Computed values

Calculations on rhodium(III) sulfide [R3̄c] with r2SCAN meta-GGA yield an average QTAIM atomic volume of Rh of 14.1 Å3 and an average QTAIM atomic volume of S of 17.8 Å3.
With r2SCAN meta-GGA, we obtain for Pd₃Pt₂Ag₃ [Immm] an average QTAIM atomic volume of Pd of 15.7 Å3, an average QTAIM atomic volume of Pt of 17.2 Å3 and an average QTAIM atomic volume of Ag of 14.9 Å3.
Calculations on C₃H₇BaN₃O₃S₃ [P2₁/c] with r2SCAN+rVV10 yield an average QTAIM atomic volume of Ba of 24.9 Å3, an average QTAIM atomic volume of C of 7.2 Å3, an average QTAIM atomic volume of O of 17.2 Å3, an average QTAIM atomic volume of N of 14.5 Å3, an average QTAIM atomic volume of H of 2.2 Å3 and an average QTAIM atomic volume of S of 29.0 Å3.
With r2SCAN+rVV10, we obtain for P₂Te₂S₉ [Cc] an average QTAIM atomic volume of P of 10.2 Å3, an average QTAIM atomic volume of Te of 23.7 Å3 and an average QTAIM atomic volume of S of 27.4 Å3.